DFT results

LDA predicts that wurtzite GaN:Zr with 12.5% cation-site substitution and 4.17% of cation sites vacant for charge compensation (stress-free, one quasi-random Ga40Zr6N48 cell, single domain) (remark: not checked against measurements) has a piezoelectric constant e33 of 1.73 C/m², a piezoelectric constant e31 of -0.45 C/m², a piezoelectric constant e15 of -0.28 C/m² and a piezoelectric constant e31,f of a clamped film of -1.11 C/m². PBE0-D3(BJ) on r2SCAN+rVV10 geometries gives the reaction Si-O + NH3 → Si-NH2 + H-O of one molecule with one Si-O bond in amorphous SiOCN with 11% H (modelled as Si40O40N18C10H14) (at one 1.68 Å bond picked for a low transition state, with the attacked Si bonded to 2 O, 1 N and 1 C, and the leaving O to 2 Si at an angle of 153° to the bond) (remark: the glass is a bond-switching model; the highest of 2 saddles) a calculated gap of the cell at Γ (at the transition state) of 6.34 eV. r²SCAN gives a Ga atom (bonded to 4 O; 2.68 Å from the defect) at an O vacancy (charge 0; the missing O was bonded to 1 In and 2 Ga; nearest metals Ga at 1.5 Å, In at 1.9 Å, Ga at 2.7 Å, Zn at 3.2 Å and Zn at 3.3 Å) in low-density amorphous InGaZnO4 (4.75 g/cm³) (remark: such values missed their lab check; a learned potential made the glass) a quadrupole coupling C_Q of ⁷¹Ga of 28.6 MHz and a field-gradient asymmetry η of 0.34. PBEsol predicts that a lone W adatom at a square-microfaceted A step on Pt(111) (remark: the adatom is metastable, as it's lower once it enters or rearranges the surface) has an energy at the step's foot relative to the terrace of -1.687 eV. r²SCAN predicts that interstitial H paired with Si-site Mg in β-Si3N4 [#176] (charge -1, C1 symmetry, atom: the defect's H, with 1 N as neighbours) (remark: further local modes may be missing) has an on-site force constant (stiffest axis, with all other atoms held) of 30.1 eV/Å², an on-site force constant (middle axis, with all other atoms held) of 6.56 eV/Å², an on-site force constant (softest axis, with all other atoms held) of 3.95 eV/Å² and a harmonic zero-point energy with H less that with D of 92 meV. ωB97X-D3(BJ) predicts that gaseous BMe2(StBu) (name: (tert-butanethiolato)dimethylborane) has a zero-point energy of 5.525 eV. r2SCAN-D4//ωB97X-D3(BJ) gives the gas-phase dissociation HfCl4(NCMe) → HfCl4 + MeCN (NCMe: acetonitrile) (remark: not checked against measurements) a bond dissociation energy at 0 K of 0.73 eV. transition-state theory with Eckart tunneling on PW6B95-D3(BJ)//ωB97X-D3(BJ) predicts that the gas-phase ligand exchange AlF3 + Si2H6 → AlHF2 + SiH3SiH2F (remark: not checked against measurements) has a log10 of the rate constant in cm³ molecule⁻¹ s⁻¹ (100 °C, high-pressure limit) of -17.6, a log10 of the rate constant in cm³ molecule⁻¹ s⁻¹ (200 °C, high-pressure limit) of -16.8, a log10 of the rate constant in cm³ molecule⁻¹ s⁻¹ (300 °C, high-pressure limit) of -16.2 and a log10 of the rate constant in cm³ molecule⁻¹ s⁻¹ (400 °C, high-pressure limit) of -15.8.